Computed values

one-shot HSE06 on r2SCAN+rVV10 orbitals and geometries gives a free-standing (100) film of 6 cation layers cut from rutile (P42/mnm) GeO2 (2×2 cell, with 5 H2O taken up on each face per 51 Å² cell) (remark: this method missed its lab check; some molecules are loosely bound and turn easily; sensitive to the arrangement of H; the k-mesh can miss a band edge) a mean bulk-based ionization potential (IP) of the top and bottom surfaces of 7.46 eV.
r2SCAN molecular dynamics predicts that the recoil ejection of HfCl from the surface of monoclinic HfO2(-111), initially bare, with O replaced by 2 Cl at 3.1 per nm² (Hf at z_top − 2.33 Å (z_top = highest atom), HfCl kicked as one unit along the outward normal with its shared ligands, bonded to the surface via 4 Hf-O, 1 Hf-Cl and 1 Cl-Hf, A = 1.31 nm², T = 0 K, 25.31 eV recoil, single trajectory) has a ΔE_pot(t = 338.8 fs) of 16.71 eV.
r2SCAN+rVV10 gives a restructured, hydroxylated h-La2O3(0001) surface bearing OH, after OH-to-Cl exchange at 2.5 sites per nm² (lateral cell area of 1.20 nm²) (remark: a rebuilt layer, which a real surface needn't reach) a ΔE_vac vs. the unmodified surface (referenced to the potential deep in the slab) of 0.99 eV.
HSE06 at r2SCAN's lattice predicts that Be on Ga's site next to S on N's site in wurtzite GaN (space group P63mc) (charge 0, Cs symmetry, local vibrational mode: the 2nd highest of 5, in a phonon gap) (remark: its lab check passed, but had no case like this) has a mode frequency (harmonic) of 461 cm^-1.